DFT results

According to scalar-relativistic r²SCAN, an isolated neutral Cu–Pd atom pair (unrestricted formalism, lowest electronic state obtained) has an expectation value of S² (2.2 Å apart) of 0.76. According to HSE06 on r²SCAN geometries, a Zn atom (bonded to 4 O; to 5 O without the defect; 2.29 Å from the defect) at an O vacancy (charge +2; the missing O was bonded to 2 In and 2 Zn; nearest metals In at 2.2 Å, Zn at 2.3 Å, Zn at 2.4 Å, In at 2.5 Å and In at 3.4 Å) in amorphous mixed oxide of indium, gallium and zinc in the atomic proportions 4:2:3 (remark: such values missed their lab check; a learned potential made the glass) has a quadrupole coupling C_Q of ⁶⁷Zn of 28.3 MHz. According to ωB97M-V//ωB97X-D3(BJ), the reaction LaH⁺(g) → La(g) + H⁺(g) (remark: not checked against measurements; includes a large, rough spin-orbit shift; an atom's spin-orbit lowering may be too small) has a dissociation energy at 0 K of 10.67 eV. According to scalar-relativistic r²SCAN, an isolated neutral P–Os atom pair (positive sign corresponds to δ+ on Os, lowest electronic state obtained) has a dipole moment (2 Å apart) of 0.69 D. According to transition-state theory on optB88-vdW//r²SCAN+rVV10, tetrakis(dimethylamido)hafnium adsorbed on a full inhibitor layer of bis(dimethylamino)dimethylsilane (bound by SiMe2(NMe2)2 + H* → SiC4H12N* + C2H7N; 1.4 per nm²) on Cu2O(100) with 5.6 bridging OH/nm² (model of native copper oxide) (A = 1.43 nm² per cell) (remark: not checked against measurements; with estimated vibrations) has a Arrhenius activation energy of molecular desorption (250 °C) of 1.02 eV, a log10 of the rate constant of molecular desorption in s⁻¹ (150 °C) of 7.0, a log10 of the rate constant of molecular desorption in s⁻¹ (250 °C) of 9.3 and a log10 of the rate constant of molecular desorption in s⁻¹ (350 °C) of 10.9. At the rev-vdW-DF2 level, iPr-amd adsorbed on Al/Co-terminated CoAl(110) (iPr-amd: N,N'-diisopropylacetamidinate) shows a shortest bond from adsorbate C to surface Co of 2.02 Å, a shortest bond from adsorbate N to surface Co of 1.98 Å, a shortest bond from adsorbate N to surface Al of 1.93 Å, a longest C-C bond length within the adsorbate of 1.53 Å and a longest C-N bond length within the adsorbate of 1.51 Å. According to DFT (r2SCAN), an O atom (bonded to 1 In and 2 Ga; 3.84 Å from the defect) at interstitial H (charge -1; as a hydroxyl; nearest metals Ga at 2.4 Å, Ga at 2.5 Å, In at 2.7 Å, Ga at 2.8 Å and In at 3.0 Å) in In-Ga-O in the amorphous phase (In:Ga at. ratio 3:1) (remark: such values missed their lab check; a learned potential made the glass; it may ionize in a larger cell; metals trap two of the electrons, and in HSE06 such forms are almost never as stable as charge +1; includes a lasting rearrangement of the glass) has a quadrupole coupling C_Q of ¹⁷O of 5.99 MHz and a field-gradient asymmetry η of 0.19. At the LAK on r²SCAN geometries level, 3C-SiC (F-43m) with Sn on 3.12% of the C sites (1.5×10²¹ cm⁻³) (periodic array of neutral dopants, at the undoped r2SCAN lattice, no spin-orbit coupling) (remark: not checked against measurements; the valence band edge is ill-defined) shows a theoretical mean energy of the second-lowest impurity band in the gap (above the valence band edge) of 0.91 eV, a theoretical bottom of the second-lowest impurity band in the gap (above the valence band edge) of 0.78 eV, a theoretical top of the second-lowest impurity band in the gap (above the valence band edge) of 1.10 eV, a filling of the second-lowest impurity band in the gap of 100 %, a share on Sn of the second-lowest impurity band in the gap of 33 % and a share on Sn's neighbors of the second-lowest impurity band in the gap of 20 %.